First-principles data

LuAlO3 in P63cm; r2SCAN; E_form -3.56 eV atom⁻¹
NaBa2Ge2 in P4/mbm; r2SCAN; E_form -0.50 eV atom⁻¹
TaS2 in P21/m; rev-vdW-DF2; E_form -1.11 eV atom⁻¹ [experiment: TaS2 (phase not stated): formation enthalpy -354 kJ/mol (298.15 K)]
Na8CdPdSc4O12 in P-1; r²SCAN+rVV10; E_form -2.44 eV atom⁻¹
BaMgMo3O8 in P63mc; r²SCAN+U; E_form -2.23 eV atom⁻¹
BaN4 in P42/mnm; r2SCAN; E_form -0.34 eV atom⁻¹
AgSi2P3 in Imm2; r²SCAN+rVV10; E_form -0.15 eV atom⁻¹
InCl in Fm-3m; optB86b-vdW; E_form -0.93 eV atom⁻¹ [experiment: InCl (cubic, P213): formation enthalpy -186 kJ/mol]
MgAl in P-6m2; r2SCAN; E_form 0.07 eV atom⁻¹
CdZnSi2As4 in I-4; r²SCANh; E_form -0.25 eV atom⁻¹
GdNiO2 in C2/m; r²SCAN+U; E_form -2.39 eV atom⁻¹
TeSe2 in P2/c; r2SCAN; E_form 0.01 eV atom⁻¹